{"compound": "CN2S2Cl2", "space_group": "C2/m", "method": "r2SCAN+D4", "formation enthalpy [eV atom⁻¹]": 0.09}
{"compound": "Li5Si", "space_group": "P6/mmm", "method": "HSE06", "theoretical bandgap [eV]": 0.00}